DFT results

Compound & Space group & Case & Theory & Remark & Result \\
\hline
Al$_3$ZnLa$_3$Si$_2$ & P$\bar{6}$2m, no. 189 & (10$\bar{1}$0) slab, thickness t = 12.5 Å & DFT-r2SCAN & - & density of states within about 0.2 eV of the Fermi energy 0.325 states/eV per atom \\
BiPd$_5$Mg$_4$ & P4/mmm, no. 123 & (101) slab, thickness t = 9.5 Å & DFT-PBEsol & - & density of states within about 0.2 eV of the Fermi energy 0.455 states/eV per atom \\
Pt$_5$Ir$_4$ & I4/mmm, no. 139 & (100) slab, thickness t = 12.4 Å & DFT-PBEsol & - & density of states within about 0.2 eV of the Fermi energy 1.610 states/eV per atom \\
TaPd2 & Immm & - & r2SCAN-L & - & density of states within about 0.2 eV of the Fermi energy 0.583 states/eV per atom; ⟨v$_F$⟩ 5.128 10⁵ m/s \\
MnNb$_8$ & I4/mmm, no. 139 & (100) slab, thickness t = 19.3 Å & r2SCAN+rVV10 & - & density of states within about 0.2 eV of the Fermi energy 1.030 states/eV per atom \\
LiC6 & P6/mmm & (10-10) surface, 11.2 Å film & r2SCAN+D3(BJ) & - & density of states within about 0.2 eV of the Fermi energy 0.267 states/eV per atom \\
Pd4CuSn & C2/m & (010) surface, 8.6 Å film & BEEF-vdW & - & density of states within about 0.2 eV of the Fermi energy 0.423 states/eV per atom \\
GaAg$_8$ & I4/mmm, no. 139 & - & rev-vdW-DF2 & - & density of states within about 0.2 eV of the Fermi energy 0.273 states/eV per atom \\
Ti2Ag3 & P4/nmm & - & DFT-r2SCAN & - & density of states within about 0.2 eV of the Fermi energy 0.455 states/eV per atom; spin polarization near the Fermi level 7.38 %; largest local magnetic moment (spin contribution) 0.669 Bohr magnetons \\
Al$_5$GaCo$_6$ & Cmmm, no. 65 & (010) slab, thickness t = 6.0 Å & DFT-HSE06 & - & density of states within about 0.2 eV of the Fermi energy 0.347 states/eV per atom \\
SnNbS$_2$Se$_2$ & C2/m, no. 12 & - & r2SCAN+D3(BJ) & - & density of states within about 0.2 eV of the Fermi energy 0.416 states/eV per atom \\
AlZnAuSc & F$\bar{4}$3m, no. 216 & - & DFT-HSE06 & - & density of states within about 0.2 eV of the Fermi energy 0.237 states/eV per atom; ⟨v$_F$⟩ 10.13 10⁵ m/s \\
YLa$_4$Mg$_3$ & P4/mmm, no. 123 & (110) slab, thickness t = 10.9 Å & vdW-DF-cx & - & density of states within about 0.2 eV of the Fermi energy 1.290 states/eV per atom \\
W$_3$TiN$_4$ & Imm2, no. 44 & - & DFT-r2SCAN & - & density of states within about 0.2 eV of the Fermi energy 0.382 states/eV per atom \\
AlWTa$_2$ & P4/mmm, no. 123 & (110) slab, thickness t = 4.7 Å & DFT-HSE06 & - & density of states within about 0.2 eV of the Fermi energy 0.644 states/eV per atom \\
MoNiB2 & P21/m & (010) surface, 12.1 Å film & DFT-HSE06 & - & density of states within about 0.2 eV of the Fermi energy 0.231 states/eV per atom \\
Ga$_2$AgPt$_3$ & P4/mmm, no. 123 & (110) slab, thickness t = 4.0 Å & TASK & - & density of states within about 0.2 eV of the Fermi energy 0.266 states/eV per atom \\
TiNiGe2 & P4/nmm & (101) surface, 10.1 Å film & DFT-PBEsol & - & density of states within about 0.2 eV of the Fermi energy 0.705 states/eV per atom \\
SrScPt2Zn & I-4m2 & (100) surface, 6.3 Å film & DFT-HSE06 & - & density of states within about 0.2 eV of the Fermi energy 0.327 states/eV per atom \\
Zn$_9$Mg$_2$Ca & C2/m, no. 12 & (100) slab, thickness t = 4.2 Å & optB88-vdW & doubtful & density of states within about 0.2 eV of the Fermi energy 0.467 states/eV per atom \\
Sn$_4$Ir$_4$Ca$_3$ & I$\bar{4}$3m, no. 217 & (100) slab, thickness t = 8.0 Å & DFT-PBEsol & - & density of states within about 0.2 eV of the Fermi energy 0.710 states/eV per atom \\
CaCuIn2 & Cmcm & (010) surface, 5.3 Å film & DFT-PBEsol & doubtful: the average over energy may be far from the value at the Fermi level itself, and can even change the other way & density of states within about 0.2 eV of the Fermi energy 0.594 states/eV per atom \\
Al$_3$Ir & P6$_3$/mmc, no. 194 & (0001) slab, thickness t = 3.9 Å & rMS-RPBEl & - & density of states within about 0.2 eV of the Fermi energy 1.499 states/eV per atom \\
GaFeMnV & F$\bar{4}$3m, no. 216 & (110) slab, thickness t = 8.0 Å & r2SCAN+rVV10 & doubtful & density of states within about 0.2 eV of the Fermi energy 0.615 states/eV per atom; spin polarization near the Fermi level -10.55 %; largest local magnetic moment (spin contribution) 3.952 Bohr magnetons \\